Computed values

| formula | space group | system | theory | remark | result |
|---|---|---|---|---|---|
| splitting of Al(C2H5)3F* into Al(C2H5)2F* + C2H5* on the mixed aluminum/rhodium-terminated RhAl(110) surface | - | - | rev-vdW-DF2 | this method puts whole depositions too far uphill; a bond is so stretched that an adsorbate may be little more than its pieces | ΔE of reaction with adsorbates at infinite separation -0.44 eV |
| α-Al2O3 | R-3c | Ga on the Al site (Ga(Al)), charge +1, spin 1/2, about C1 symmetry, nucleus: Al with 6 O at 1.84 to 1.96 Å, 1.93 Å from the atom with the most spin | PBEsol on HSE06 geometries | - | ²⁷Al nuclear quadrupole coupling constant (NQCC) 2.24 MHz; integrated spin magnetization in the atom's Voronoi volume -0.002 electrons |
| amorphous TiO2 with 4.1 OH per nm² | - | reaction TiCl4 → TiCl3* + Cl*, 1.46 nm² cell, gas at 10 Pa | transition-state theory on rev-vdW-DF2//r2SCAN+rVV10 | this method missed its lab check on sticking probabilities; one patch of a glass that a learned potential made; the adsorbed molecule has a nearly broken bond; with estimated vibrations | base-10 logarithm of the unimolecular rate constant from the adsorbed state in s⁻¹ at 250 °C 8.7 |
| the transition state in the aqueous cleavage of the Si-O bond of Si(CH3)3-OSi(OH)3 (a cluster model of a silylated oxide or low-k film) by two HF | - | 3 further explicit waters, etchant at 1 mol/L, its parts already together, direct path with no adduct; at this point: Si-F forms, Si-O breaks and 5 H transfers | ωB97M-V/SMD//B3LYP-D4 | - | Wiberg bond order between the central Si and the leaving O 0.32; q_IAO(central Si) 1.55 e; q_IAO(leaving O) -0.95 e; Si-F Wiberg bond order (forming bond) 0.38 |